First-principles data

Crystal & Symmetry & Case & Method & Remark & Result \\
\hline
Mo2 S1 Se7 W2 & Pm & +4.5% biaxial strain parallel to (001), zero out-of-plane strain & PBE+D3(BJ) & - & direction-averaged hole mass m$_{h}$ (harmonic mean) 0.728 m_0; strain-induced change in total energy 52.53 meV/atom; average in-plane stress (tensile positive) 9.003 GPa \\
orthorhombic zinc silicon nitride & - & uniaxially strained by -3% along [001] & LDA & - & direction-averaged hole mass m$_{h}$ (harmonic mean) 1.043 m_0; strain-induced change in total energy 12.23 meV/atom; uniaxial stress (tension positive) -12.41 GPa \\
LiCH$_{3}$O$_{3}$ & Pna2$_{1}$ & under biaxial strain of -1% in the (001) plane & optB88-vdW & doubtful & direction-averaged hole mass m$_{h}$ (harmonic mean) 5.047 m_0 \\
Al1 As1 In1 P1 & Pm & uniaxially strained by +3% along [010] & PBEsol & - & direction-averaged hole mass m$_{h}$ (harmonic mean) 0.197 m_0; strain-induced change in total energy 5.902 meV/atom; uniaxial stress (tension positive) 2.670 GPa \\
wurtzite magnesium telluride & P6$_{3}$mc & +1.5% biaxial strain parallel to (0001), zero out-of-plane strain & rSCAN & - & direction-averaged hole mass m$_{h}$ (harmonic mean) 0.504 m_0 \\
Hf1 Pt1 S2 Se2 & - & free-standing 2D crystal, strained +1.6% along both in-plane axes & r2SCAN & doubtful & direction-averaged hole mass m$_{h}$ (harmonic mean) 0.400 m_0 \\
Ga1 In3 S1 Se3 & P3m1 & - & PBE+D3(BJ) & - & direction-averaged hole mass m$_{h}$ (harmonic mean) 0.149 m_0; shear modulus (VRH average) 15.88 GPa; aggregate Young's modulus Y (VRH) 40.13 GPa; elastic stiffness constant C$_{11}$ 70.99 GPa; elastic stiffness constant C$_{12}$ 22.96 GPa \\
Cd4Zn2SSe5 & P3m1 & - & PBEsol & - & direction-averaged hole mass m$_{h}$ (harmonic mean) 0.225 m_0 \\
Ge1 Mg1 O2 & C2/m & under an applied pressure of 20 GPa & LDA & - & direction-averaged hole mass m$_{h}$ (harmonic mean) 0.591 m_0 \\
Bi2 Ga1 O6 Sc1 & R-3 & -3% biaxial strain parallel to (0001), zero out-of-plane strain & r2SCAN & - & direction-averaged hole mass m$_{h}$ (harmonic mean) 1.487 m_0 \\
Cd1 O8 S2 Zn1 & Amm2 & - & PBEsol+D3(BJ) & doubtful & direction-averaged hole mass m$_{h}$ (harmonic mean) 2.774 m_0 \\
Cs3RbPt2Cl12 & P-4m2 & +6.75% shear strain between [001] and [100] & PBEsol & doubtful & direction-averaged hole mass m$_{h}$ (harmonic mean) 3.554 m_0 \\
La1 Lu1 Nb2 O8 & C2 & - & r2SCAN & - & direction-averaged hole mass m$_{h}$ (harmonic mean) 1.804 m_0 \\
TiWO5 & I4mm & - & PBEsol & doubtful & direction-averaged hole mass m$_{h}$ (harmonic mean) 1.411 m_0 \\
Pt2 S2 Se1 Sn1 Te3 & - & free-standing 2D crystal, -1.2% uniaxial strain along the shortest lattice vector & PBEsol & doubtful & direction-averaged hole mass m$_{h}$ (harmonic mean) 0.598 m_0 \\
Sc2InGaO6 & Cm & -0.75% uniaxial strain along [010] & r2SCAN & doubtful & direction-averaged hole mass m$_{h}$ (harmonic mean) 2.591 m_0 \\
Ge1 N8 Sn5 & F-43m & uniaxially strained by +1.5% along [001] & SCAN & doubtful & direction-averaged hole mass m$_{h}$ (harmonic mean) 0.763 m_0 \\
Ga1 N2 Y1 & R-3m & - & PBEsol & - & direction-averaged hole mass m$_{h}$ (harmonic mean) 0.671 m_0 \\
GaAlN2 & P3m1 & -2% uniaxial strain along [1-100] & PBEsol+D3 & - & direction-averaged hole mass m$_{h}$ (harmonic mean) 0.580 m_0 \\
Al5 As2 P1 Sb2 & Cm & at the lattice parameters of Ga$_{5}$PAs$_{2}$Sb$_{2}$ & PBE & - & direction-averaged hole mass m$_{h}$ (harmonic mean) 0.330 m_0 \\
carbon dioxide & P3$_{2}$21 & under an applied pressure of 5 GPa & GLLB-SC & doubtful & direction-averaged hole mass m$_{h}$ (harmonic mean) 2.042 m_0 \\
SnSiTe2F2 & Pmn21 & - & LDA & - & direction-averaged hole mass m$_{h}$ (harmonic mean) 0.597 m_0 \\
B3 In1 N4 & Imm2 & - & r2SCAN+D3(BJ)-ATM & doubtful: the gap is so narrow that the bands may be inverted & direction-averaged hole mass m$_{h}$ (harmonic mean) 0.543 m_0 \\
Al2 La1 Lu1 O6 & R32 & under biaxial strain of +2% in the (0001) plane & PBE & - & direction-averaged hole mass m$_{h}$ (harmonic mean) 0.919 m_0; average in-plane stress (tensile positive) 8.498 GPa \\
HfSnS4 & P3m1 & - & r2SCAN+D3(BJ) & - & direction-averaged hole mass m$_{h}$ (harmonic mean) 0.938 m_0 \\
O6 Pb1 Sr1 Ti2 & Pmm2 & [001]–[100] shear strain: +1.5% & r2SCAN & doubtful: two programs disagree under PBEsol & direction-averaged hole mass m$_{h}$ (harmonic mean) 1.050 m_0 \\
α-quartz silica & - & - & PBE+D3(BJ) & doubtful & direction-averaged hole mass m$_{h}$ (harmonic mean) 3.125 m_0 \\
B4 magnesium oxide & - & - & WC & - & direction-averaged hole mass m$_{h}$ (harmonic mean) 0.965 m_0 \\
C2 O6 Sn1 & C2 & - & LDA & - & direction-averaged hole mass m$_{h}$ (harmonic mean) 2.027 m_0 \\
α-LiH$_{2}$N & I-4 & under an applied pressure of 6 GPa & AM05 & - & direction-averaged hole mass m$_{h}$ (harmonic mean) 3.353 m_0 \\
ZnN2O6 & Pa-3 & -1.5% uniaxial strain along [111] & PBEsol & doubtful & direction-averaged hole mass m$_{h}$ (harmonic mean) 3.331 m_0 \\
Al3 As2 P1 & I-4m2 & at the lattice parameters of Ga$_{3}$PAs$_{2}$ & PBE & - & direction-averaged hole mass m$_{h}$ (harmonic mean) 0.265 m_0; shear modulus (VRH average) 42.09 GPa; aggregate Young's modulus Y (VRH) 105.3 GPa; elastic stiffness constant C$_{11}$ 134.9 GPa; elastic stiffness constant C$_{12}$ 26.29 GPa \\